{"compound": "AsCa2Cl", "space_group": "R-3m", "system": "H_i defect", "method": "the study of a defect (r²SCAN+rVV10, against HSE06's band edges)", "defect formation energy E_f (E_F at midgap, most favorable chemical potentials) [eV]": 0.85, "H⁺ interstitial formation energy at the valence band edge [eV]": 0.41}
{"compound": "GaAs (dopant: Ge, dopant density: 1×10¹⁵/cm³, applied strain: +0.4%)", "method": "VASP (r²SCAN)", "remark": "the next with an even envelope", "energy separation to the next level [meV]": 16.3}